Simulation summary

crystal	symmetry	system	method	result
Sc4RuRh2Sn intermetallic	R-3m, #166	neutral Sc vacancy (11-fold site), 32 atoms per supercell	DFT (r2SCAN)	density of states within about 0.4 eV of the Fermi level 0.516 states/eV per atom
Ag6Zn6Sn	C2/m	neutral B interstitial, 26-atom cell	DFT (LDA)	density of states within about 0.4 eV of the Fermi level 0.253 states/eV per atom
Ni6Cu7Al	Amm2	Zn substituting for Ni (site 1 of 6), 8.33% Zn	DFT-PBEsol	density of states within about 0.4 eV of the Fermi level 0.875 states/eV per atom; spin polarisation near the Fermi level -1.66 %; net spin moment of the cell 0.195 μB; largest spin moment on one atom 0.048 μB
HfZrCGe	P-6m2, #187	-	SCAN	density of states within about 0.4 eV of the Fermi level 0.353 states/eV per atom
Ni2Cu4Al9	P-3m1	neutral Cu vacancy (next to 8 Al and 3 Cu), 45-atom cell	BLYP	density of states within about 0.4 eV of the Fermi level 0.224 states/eV per atom
SrScAs (strontium scandium arsenide)	P4/nmm, #129	-	DFT-PBEsol	density of states within about 0.4 eV of the Fermi level 0.943 states/eV per atom
Hf5Te4	I4/m	Se substituting for Te, 1 in 12	hybrid DFT (HSE06)	density of states within about 0.4 eV of the Fermi level 0.468 states/eV per atom
Au2SiSb5Se6	Cm, #8	far configuration	DFT (r2SCAN)	density of states within about 0.4 eV of the Fermi level 0.305 states/eV per atom
WV3Se8 (tungsten vanadium selenide)	-	neutral Se vacancy (site 4 of 4) in a sheet, 36 atoms per supercell	DFT-PBEsol	density of states within about 0.4 eV of the Fermi level 0.538 states/eV per atom; spin polarisation near the Fermi level -2.95 %; net spin moment of the cell 2.643 μB; largest spin moment on one atom 0.374 μB
Sr6ZnIn intermetallic	C2/m, #12	K-on-Sr substitution (12-fold site), 1/24 substitution	hybrid DFT (HSE06)	density of states within about 0.4 eV of the Fermi level 0.728 states/eV per atom
NbW2MoS8	Imm2	neutral Mo-on-W antisite, 24-atom cell	optB88-vdW	density of states within about 0.4 eV of the Fermi level 0.297 states/eV per atom
Co4InS8	F-43m	-	DFT (LDA)	density of states within about 0.4 eV of the Fermi level 0.685 states/eV per atom
Ga5AlN3P3	Cm	-	DFT-PBEsol	density of states within about 0.4 eV of the Fermi level 0.028 states/eV per atom
Y3Mn2Ge7 (yttrium manganese germanide)	Cmmm, #65	Si-on-Ge substitution (site 2 of 4), dopant: Si, 14.3%	DFT-PBEsol	density of states within about 0.4 eV of the Fermi level 0.582 states/eV per atom
TaMoS3Se	Cm, #8	-	HSE12s	density of states within about 0.4 eV of the Fermi level 0.370 states/eV per atom
Zr6IrSb2	P-62m	As substituting for Sb, 16.7% As	DFT-PBEsol	density of states within about 0.4 eV of the Fermi level 0.786 states/eV per atom
CoSn2 intermetallic	I4/mcm, #140	-	DFT-PBEsol	density of states within about 0.4 eV of the Fermi level 0.537 states/eV per atom
Ta3MoS7Se	R3m	neutral S vacancy (site 4 of 7), 36-atom cell	OFR2	density of states within about 0.4 eV of the Fermi level 0.471 states/eV per atom
La2Ag4AlCdIn2	P4mm, #99	-	DFT-PBEsol	density of states within about 0.4 eV of the Fermi level 0.663 states/eV per atom
Nb4Rh intermetallic	R-3m, #166	-	DFT-PBEsol	density of states within about 0.4 eV of the Fermi level 0.903 states/eV per atom
Ba2TiFeO6 (barium titanium iron oxide)	Fm-3m, #225	Mo-on-Ti substitution, 1/4 substitution	r2SCAN+rVV10	density of states within about 0.4 eV of the Fermi level 0.127 states/eV per atom; spin polarisation near the Fermi level 91.41 %; net spin moment of the cell 18 μB; largest spin moment on one atom 3.782 μB
Pt6PdNi8	C2/m	-	DFT (r2SCAN)	density of states within about 0.4 eV of the Fermi level 1.031 states/eV per atom; spin polarisation near the Fermi level -62.12 %; largest spin moment on one atom 0.919 μB
PbO2	Pnma	Co substituting for Pb, 1 in 8	DFT (r2SCAN)	density of states within about 0.4 eV of the Fermi level 0.109 states/eV per atom; spin polarisation near the Fermi level -64.99 %; net spin moment of the cell 1.094 μB; largest spin moment on one atom 0.781 μB
W3SnS4Se4	Pm	As substituting for S (site 1 of 4), 1 in 8	OFR2	density of states within about 0.4 eV of the Fermi level 0.358 states/eV per atom
NbCo7 intermetallic	Fm-3m, #225	-	DFT (r2SCAN)	density of states within about 0.4 eV of the Fermi level 0.802 states/eV per atom; spin polarisation near the Fermi level -61.93 %; largest spin moment on one atom 2.080 μB
Hf3ZrTi4Pd4 intermetallic	I4mm, #107	-	DFT-PBEsol	density of states within about 0.4 eV of the Fermi level 0.744 states/eV per atom; energy of mixing from ZrTiPd and HfTiPd in the P4/mmm structure -0.142 meV/atom
BaMgAgGa	R3m	-	mBEEF	density of states within about 0.4 eV of the Fermi level 0.582 states/eV per atom
C15 TiCo2	-	Ga-on-Co substitution, dopant: Ga, 6.25%	hybrid DFT (HSE06)	density of states within about 0.4 eV of the Fermi level 0.857 states/eV per atom
CoNiAuAgSn4	Cm, #8	-	AM05	density of states within about 0.4 eV of the Fermi level 0.569 states/eV per atom
NbPt3 intermetallic	P21/m, #11	Mn-on-Pt substitution (site 1 of 4), dopant: Mn, 4.17%	v2-sregTM	density of states within about 0.4 eV of the Fermi level 0.527 states/eV per atom; spin polarisation near the Fermi level -8.49 %; net spin moment of the cell 3.424 μB; largest spin moment on one atom 3.450 μB
La2Cu4Ga3Sn intermetallic	C222, #21	Zn-on-Ga substitution (5-fold site), 1/9 substitution	hybrid DFT (HSE06)	density of states within about 0.4 eV of the Fermi level 0.439 states/eV per atom
Ge5Se6	C2/m, #12	S-on-Se substitution (site 1 of 2), dopant: S, 16.7%	rVV10	density of states within about 0.4 eV of the Fermi level 0.404 states/eV per atom